First-principles data

* (11-20)-oriented CsAsF6 surface (R-3), 3.7 Å film: DFT-r2SCAN average distance from each atom to its closest neighbor 1.911 angstrom, slab thickness between the outermost nuclei 2.722 angstrom, shortest nearest-neighbor distance 1.740 angstrom
* ZrPtSe2Te2 (Pm), 2D slab, 1 layer: PBE+D3(BJ) average distance from each atom to its closest neighbor 2.618 angstrom, thickness between the outermost atoms 3.516 angstrom, lattice constant a 3.819 angstrom, b-axis length 6.346 angstrom
* GeSiO4 (P21): DFT-PBE (remark: doubtful) average distance from each atom to its closest neighbor 1.673 angstrom
* (001)-oriented C54 TiSi2 surface (Fddd), 10.6 Å film: DFT-PBEsol average distance from each atom to its closest neighbor 2.513 angstrom, slab thickness between the outermost nuclei 8.529 angstrom, shortest nearest-neighbor distance 2.490 angstrom
* 4Hb-TaSe2 (P63/mmc), 2D slab, 5 layers: PBE+D3(BJ) average distance from each atom to its closest neighbor 2.595 angstrom, thickness between the outermost atoms 27.87 angstrom, mean spacing of neighbouring layers 6.128 angstrom
* (100)-oriented Hf4AgIn surface (C2/m), 11.6 Å film: DFT-PBE average distance from each atom to its closest neighbor 2.992 angstrom, slab thickness between the outermost nuclei 9.687 angstrom, shortest nearest-neighbor distance 2.936 angstrom
* (110)-oriented L21 AuAgZn2 surface, 6.6 Å film: DFT-PBEsol average distance from each atom to its closest neighbor 2.689 angstrom, slab thickness between the outermost nuclei 4.673 angstrom, shortest nearest-neighbor distance 2.662 angstrom
* (110)-oriented thortveitite-type In2Si2O7 surface, 10.4 Å film: DFT-PBEsol average distance from each atom to its closest neighbor 1.724 angstrom, slab thickness between the outermost nuclei 9.511 angstrom, shortest nearest-neighbor distance 1.623 angstrom
* (010)-oriented Si2COS surface (Cc), 9.3 Å film: DFT-PBEsol average distance from each atom to its closest neighbor 1.767 angstrom, slab thickness between the outermost nuclei 8.665 angstrom, shortest nearest-neighbor distance 1.606 angstrom
* (100)-oriented PbSrNb2O6 surface (I-42m), 11.5 Å film: DFT-PBE average distance from each atom to its closest neighbor 2.087 angstrom, slab thickness between the outermost nuclei 11.63 angstrom, shortest nearest-neighbor distance 1.851 angstrom
* (100)-oriented TiMo surface (Cmmm), 7.9 Å film: DFT-PBE average distance from each atom to its closest neighbor 2.599 angstrom, slab thickness between the outermost nuclei 6.224 angstrom, shortest nearest-neighbor distance 2.549 angstrom
* (100)-oriented TaWGe2Si2 surface (C2/m), 8.2 Å film: DFT-PBE average distance from each atom to its closest neighbor 2.609 angstrom, slab thickness between the outermost nuclei 6.951 angstrom, shortest nearest-neighbor distance 2.524 angstrom
* monoclinic Nb6C5 (C2/m), (110) surface, 4.5 Å film: DFT-PBEsol average distance from each atom to its closest neighbor 2.063 angstrom, slab thickness between the outermost nuclei 3.437 angstrom, shortest nearest-neighbor distance 2.018 angstrom
* (11-20)-oriented anti-CdCl2-type Cs2O surface, 4.1 Å film: DFT-r2SCAN average distance from each atom to its closest neighbor 2.652 angstrom, slab thickness between the outermost nuclei 2.800 angstrom, shortest nearest-neighbor distance 2.652 angstrom
* (0001)-oriented Ag3Cd surface (P63/mmc), 4.7 Å film: DFT-PBEsol average distance from each atom to its closest neighbor 2.880 angstrom, slab thickness between the outermost nuclei 2.551 angstrom, shortest nearest-neighbor distance 2.873 angstrom
* (001)-oriented rock-salt YN surface (Fm-3m), 9.8 Å film: DFT-PBE average distance from each atom to its closest neighbor 2.351 angstrom, slab thickness between the outermost nuclei 7.229 angstrom, shortest nearest-neighbor distance 2.344 angstrom